DFT results

| formula | space group | case | theory | result |
|---|---|---|---|---|
| monoclinic ordered Hf<sub>0.5</sub>Zr<sub>0.5</sub>O<sub>2</sub> | Pc | biaxial ε<sub>∥</sub> = +0.75%, (010) plane | DFT (PBE) | electron effective mass 1.99 m₀ |
| cubic CsGeCl<sub>3</sub> | Pm-3m | using the CsGeBr<sub>3</sub> cell parameters | AM05 | electron effective mass 0.24 m₀ |
| GeSe | - | nanosheet, in-plane strain: -1%, biaxial | HSE06@PBE | ionisation energy 4.19 eV |
| trigonal LuCuNBr | P3m1 | - | DFT (PBEsol) | min. optical phonon freq. at Γ (imag. as negative) -44.32 cm-1; direction-averaged optical dielectric constant 7.107 |